Computed values

Nb1 Pt1 Rh1 Zn1 (space group I4̄m2), neutral Zn on the Pt site, 32 atoms/cell by DFT (r2SCAN) → average displacement of first-nearest-neighbor atoms away from the defect site -0.011 Å, maximum host-atom displacement 0.057 Å
As2 Se3 (space group C2/m), Na on the As site (6-fold site), 1 out of 12 by rVV10 → ΔE_sub -0.44 eV